Calculated properties

Calculations on Ni2PtSe6 in C2/m with HSE06 yield a calculated energy gap including spin-orbit interaction of 0.00 eV.